Crystal, Case, Method, Remark, Bond dissociation energy at 0 K [eV]
gas-phase dissociation InMe3(OH2) → InMe3 + H2O, -, r2SCAN-D4//ωB97X-D3(BJ), not checked against measurements, 0.42
gas-phase dissociation MeCN → CH2CN + H, parent molecule: acetonitrile, ωB97M-V//ωB97X-D3(BJ), not checked against measurements, 4.07
gas-phase dissociation Nb(OEt)4 → Nb(OEt)3 + OEt, -, ωB97M-V//ωB97X-D3(BJ), not checked against measurements; a structure keeps a stray imaginary mode, 3.74
the gas-phase dissociation ZrCl(NH2) → ZrCl + NH2, -, ωB97M-V//ωB97X-D3(BJ), not checked against measurements; a ground state's spin is unsure, 4.46
the gas-phase dissociation CrO(OH) → CrO + OH, -, B2GP-PLYP-D3(BJ)//ωB97X-D3(BJ), not checked against measurements; spin-contaminated, 5.01
gas-phase dissociation Sn(OH)(Me-amd) → Sn(Me-amd) + OH, "Me-amd: N,N'-dimethylacetamidinato", PBE0-D3(BJ)//ωB97X-D3(BJ), not checked against measurements, 3.78
reaction SiBr3I(g) → SiBr3(g) + I(g), -, CCSD(T)//ωB97X-D3(BJ), not checked against measurements, 2.92
gas-phase dissociation Zn(OH)(hfac) → Zn(OH) + hfac, hfac: hexafluoroacetylacetonato, r2SCAN-D4//ωB97X-D3(BJ), not checked against measurements, 4.20
gas-phase dissociation Y(iPr-fmd) → Y + iPr-fmd, "iPr-fmd: N,N'-diisopropylformamidinato", r2SCAN-D4//ωB97X-D3(BJ), not checked against measurements; an atom's spin-orbit lowering may be too small, 4.32
gas-phase dissociation WO2(NMe2)2 → WO2(NMe2) + NMe2, -, PBE0-D3(BJ)//ωB97X-D3(BJ), not checked against measurements, 3.77
the gas-phase dissociation IrOF → IrO + F, -, r2SCAN-D4//ωB97X-D3(BJ), not checked against measurements; a ground state's spin is unsure, 5.43
dissociation of gaseous FeO(OH) into FeO and OH, -, B2GP-PLYP-D3(BJ)//ωB97X-D3(BJ), not checked against measurements; the double hybrid and the other functionals disagree; a ground state's spin is unsure, 4.42